compound, symmetry, method, remark, intrinsic carrier density at 600 K [cm⁻³], intrinsic carrier density at 900 K [cm⁻³]
IrSF, "P3m1, #156", r2SCAN+SOC, "The undoped crystal's own electrons and holes change the coefficient by 10 μV/K or more up to 10¹⁸ per cm³ at 900 K, and the second set's often at heavier doping and lower temperature too. Those values hang on the gap, and on giving electrons and holes the same relaxation time. r2SCAN usually makes a gap too narrow. HSE06 gives these bands a gap of 1.90 eV", 4.1e+15, 3.4e+17